Computed values

formula, case, method, remark, core-level W 4f binding-energy shift (relative to the same atom without the defect) [eV]
amorphous HfO2/monolayer WSe2 stack, W atom (bonded to 1 H at 2.05 Å and 5 Se at 2.50 to 2.53 Å; bonded to the added H; 3.1 Å into the monolayer WSe2 from the other interface) at a Se vacancy with added 2 H (charge +2; 1.3 Å into the monolayer WSe2 from the interface) in a stack, HSE06 ΔSCF on HSE06+D3(BJ) geometries, atoms' shifts narrowly missed their lab check; one small model of the interface, 0.64